DFT results

When a surface Al atom (bonded to 8 Al, and to Pt of the adsorbate; level with the adsorbate-free surface's top heavy atom) beside reacted Pt(MeCp)Me3 (split into C3H9Pt (on Al) and C6H7 (on Al)) on Al(111) (clean surface) (0.91 nm⁻² coverage) is calculated with r²SCAN+rVV10 (remark: other products may be lower), the shortest Al–Al bond length is 2.76 angstrom, the longest Al–Al bond length is 2.98 angstrom and the substrate–adsorbate bond distance d(Al–Pt) is 2.53 angstrom.